{"formula": "Al2Y (amorphous)", "case": "melted and then quenched", "xc": "PBEsol", "remark": "a learned potential made the glass", "typical d_NN(Y–Y) [Å]": 3.48, "typical Y-to-nearest-Al distance [Å]": 2.96, "typical d_NN(Al–Al) [Å]": 2.63}